| crystal | system | method | remark | result |
|---|---|---|---|---|
| Nb-substituted In$_{2}$O$_{3}$ (Ia-3, 1.56% of In atoms replaced, dopant density 4.8×10²⁰ cm⁻³) | r2SCAN cell dimensions of the dopant-free crystal, periodic neutral dopants on 6-coordinate sites with O ligands, local point group 2, spin-orbit effects excluded | DFT-r2SCAN | the same calculation in HSE06 missed its lab check | rise of the absorption edge (undoped host with as many electrons in rigid bands) 1.221 eV; optical effective mass (undoped host with as many electrons in rigid bands) 0.389 m_e; unscreened plasma energy (undoped host with as many electrons in rigid bands) 1.84 eV |
| Hf-doped MgZnO$_{2}$ (Pmc2₁), 6.25% Hf_Mg, 1.3×10²¹ cm⁻³ | neutral dopants arranged periodically in an ordered alloy, fixed undoped r2SCAN cell, without spin-orbit interaction | LAK on r²SCAN geometries | the same calculation in HSE06 missed its lab check | rise of the absorption edge (undoped host with as many electrons in rigid bands) 1.577 eV; optical effective mass (undoped host with as many electrons in rigid bands) 0.596 m_e; unscreened plasma energy (undoped host with as many electrons in rigid bands) 2.47 eV |
| InAs (F-43m) with Sn on 3.12% of the As sites (5.6×10²⁰ cm⁻³) | periodic array of neutral dopants, at the undoped r2SCAN+rVV10 lattice, no spin-orbit coupling | DFT-r2SCAN | the same calculation in HSE06 missed its lab check | rise of the absorption edge (undoped host with as many holes in rigid bands) 0.396 eV; optical effective mass (undoped host with as many holes in rigid bands) 0.473 m_e; unscreened plasma energy (undoped host with as many holes in rigid bands) 1.27 eV |
| CdTe (F-43m) with N on 1.56% of the Te sites (2.3×10²⁰ cm⁻³) | periodic array of neutral dopants, at the undoped r2SCAN+rVV10 lattice, no spin-orbit coupling | LAK on r²SCAN geometries | the same calculation in HSE06 missed its lab check | rise of the absorption edge (undoped host with as many holes in rigid bands) 0.164 eV; optical effective mass (undoped host with as many holes in rigid bands) 0.604 m_e; unscreened plasma energy (undoped host with as many holes in rigid bands) 0.718 eV |
| carbon-doped InSb (F-43m) with a dopant concentration of 9.0×10²⁰ atoms/cm³ (6.25% of the antimony replaced) | neutral dopants in a periodic supercell, lattice constants fixed at the undoped r2SCAN+rVV10 values, without SOC | HSE06 on r²SCAN geometries | this method missed its lab check; the doped cell's gap is inverted | rise of the absorption edge 0.198 eV |
| O-doped AlN (P63mc, 2.78% of N sites substituted, 1.3×10²¹ cm⁻³) | neutral dopants on a regular lattice, r2SCAN cell of the dopant-free crystal, SOC off | DFT-r2SCAN | the same calculation in HSE06 missed its lab check | rise of the absorption edge (undoped host with as many electrons in rigid bands) 0.957 eV; optical effective mass (undoped host with as many electrons in rigid bands) 0.498 m_e; unscreened plasma energy (undoped host with as many electrons in rigid bands) 1.92 eV |
| chlorine-doped CdTe (F-43m) with a dopant concentration of 4.5×10²⁰ atoms/cm³ (3.12% of the tellurium replaced) | neutral dopants in a periodic supercell, lattice constants fixed at the undoped r2SCAN+rVV10 values, without SOC | HSE06 on r²SCAN geometries | this method missed its lab check; the sampled k-points may miss some valleys | rise of the absorption edge (undoped host with as many electrons in jellium) 1.110 eV; optical effective mass (undoped host with as many electrons in jellium) 0.338 m_e; unscreened plasma energy (undoped host with as many electrons in jellium) 1.36 eV |
| Sb:MgZnO$_{2}$ (Pmc2₁) at [Sb] = 6.6×10²⁰ cm⁻³, i.e. 3.12% of the Mg sites | neutral dopants arranged periodically in an ordered alloy, fixed undoped r2SCAN cell, without spin-orbit interaction | DFT-r2SCAN | the same calculation in HSE06 missed its lab check | rise of the absorption edge (undoped host with as many electrons in rigid bands) 0.760 eV; optical effective mass (undoped host with as many electrons in rigid bands) 0.439 m_e; unscreened plasma energy (undoped host with as many electrons in rigid bands) 1.44 eV |
| Se-doped GaAlAs$_{2}$ (P-4m2, 3.12% of As sites substituted, 6.8×10²⁰ cm⁻³) | neutral dopants arranged periodically in an ordered alloy, fixed undoped r2SCAN cell, without spin-orbit interaction | DFT-r2SCAN | the same calculation in HSE06 missed its lab check; the sampled k-points may miss some valleys | rise of the absorption edge (undoped host with as many electrons in jellium) 0.365 eV; optical effective mass (undoped host with as many electrons in jellium) 0.329 m_e; unscreened plasma energy (undoped host with as many electrons in jellium) 1.69 eV |
| chlorine-doped ZnSe (F-43m) with a dopant concentration of 6.9×10²⁰ atoms/cm³ (3.12% of the selenium replaced) | neutral dopants on a regular lattice, r2SCAN cell of the dopant-free crystal, SOC off | TASK on r²SCAN geometries | the same calculation in HSE06 missed its lab check; the sampled k-points may miss some valleys | rise of the absorption edge (undoped host with as many electrons in jellium) 1.122 eV; optical effective mass (undoped host with as many electrons in jellium) 0.409 m_e; unscreened plasma energy (undoped host with as many electrons in jellium) 1.52 eV |
| germanium-doped InSb (F-43m) with a dopant concentration of 9.0×10²⁰ atoms/cm³ (6.25% of the antimony replaced) | neutral dopants in a periodic supercell, lattice constants fixed at the undoped r2SCAN+rVV10 values, without SOC | LAK on r²SCAN geometries | the same calculation in HSE06 missed its lab check | rise of the absorption edge (undoped host with as many holes in rigid bands) 0.600 eV; optical effective mass (undoped host with as many holes in rigid bands) 0.405 m_e; unscreened plasma energy (undoped host with as many holes in rigid bands) 1.75 eV |
| In2O3 (Ia-3) with Se on 6.25% of the In sites (1.9×10²¹ cm⁻³) | periodic array of neutral dopants, site beside 6 O, at the undoped r2SCAN lattice, site symmetry 1, no spin-orbit coupling | DFT-r2SCAN | the same calculation in HSE06 missed its lab check; another form is close in energy, and other methods may prefer it | rise of the absorption edge (undoped host with as many electrons in rigid bands) 1.716 eV; optical effective mass (undoped host with as many electrons in rigid bands) 0.463 m_e; unscreened plasma energy (undoped host with as many electrons in rigid bands) 2.38 eV |
| InGaZnO$_{4}$:Ta (R3m, 11.1% substitution on the Zn site, [Ta] = 1.4×10²¹ cm⁻³) | crystal with separate Ga and Zn layers, neutral dopants in a periodic supercell, undoped r2SCAN lattice parameters, C$_{s}$ site symmetry, without SOC | DFT-r2SCAN | the same calculation in HSE06 missed its lab check; another form is close in energy, and other methods may prefer it | rise of the absorption edge (undoped host with as many electrons in rigid bands) 1.882 eV; optical effective mass (undoped host with as many electrons in rigid bands) 0.639 m_e; unscreened plasma energy (undoped host with as many electrons in rigid bands) 2.42 eV |
| Zn$_{2}$SnO$_{4}$ (P$_{4122}$) with 12.5% W substitution for Zn (3.1×10²¹ cm⁻³) | r2SCAN cell dimensions of the dopant-free crystal, periodic neutral dopants on 6-coordinate sites with O ligands, local point group 2, spin-orbit effects excluded | LAK on r²SCAN geometries | the same calculation in HSE06 missed its lab check | rise of the absorption edge (undoped host with as many electrons in rigid bands) 1.902 eV; optical effective mass (undoped host with as many electrons in rigid bands) 0.575 m_e; unscreened plasma energy (undoped host with as many electrons in rigid bands) 2.72 eV |
| ZnSe (F-43m) at 6.25% Br occupancy of the Se site (1.4×10²¹ Br atoms per cm³) | neutral dopants on a regular lattice, r2SCAN cell of the dopant-free crystal, SOC off | LAK on r²SCAN geometries | the same calculation in HSE06 missed its lab check | rise of the absorption edge (undoped host with as many electrons in rigid bands) 1.385 eV; optical effective mass (undoped host with as many electrons in rigid bands) 0.412 m_e; unscreened plasma energy (undoped host with as many electrons in rigid bands) 2.14 eV |
| zinc-doped InSb (F-43m) with a dopant concentration of 9.0×10²⁰ atoms/cm³ (6.25% of the indium replaced) | neutral dopants in a periodic supercell, lattice constants fixed at the undoped r2SCAN+rVV10 values, without SOC | LAK on r²SCAN geometries | the same calculation in HSE06 missed its lab check | rise of the absorption edge (undoped host with as many holes in rigid bands) 0.600 eV; optical effective mass (undoped host with as many holes in rigid bands) 0.405 m_e; unscreened plasma energy (undoped host with as many holes in rigid bands) 1.75 eV |
| InSb (F-43m) with Ge on 3.12% of the Sb sites (4.5×10²⁰ cm⁻³) | periodic array of neutral dopants, at the undoped r2SCAN+rVV10 lattice, no spin-orbit coupling | DFT-r2SCAN | the same calculation in HSE06 missed its lab check | rise of the absorption edge 0.369 eV; optical effective mass of the holes 0.376 m_e; unscreened plasma energy 1.29 eV |
| ZnO (P63mc) with As on 1.39% of the Zn sites (5.9×10²⁰ cm⁻³) | periodic array of neutral dopants, at the undoped r2SCAN lattice, site symmetry m, no spin-orbit coupling | DFT-r2SCAN | the same calculation in HSE06 missed its lab check; another form is close in energy, and other methods may prefer it | rise of the absorption edge (undoped host with as many electrons in rigid bands) 0.956 eV; optical effective mass (undoped host with as many electrons in rigid bands) 0.395 m_e; unscreened plasma energy (undoped host with as many electrons in rigid bands) 1.43 eV |